Simulation summary

Q: What does ωB97X-D3(BJ) give for gaseous LaCl2(NiPr2)⁺ (doublet, cation of: dichloro(diisopropylamido)lanthanum)?
A: The Hirshfeld charge q(La) is 0.96 e, the per-atom Cl Hirshfeld charge is -0.26 e, the q_Hirsh(NiPr₂) is 0.56 e, the Hirshfeld spin on La is 0.03, the Hirshfeld spin density on each chlorine atom is 0.01 and the Hirshfeld spin density on the diisopropylamido (NiPr2) ligand is 0.96.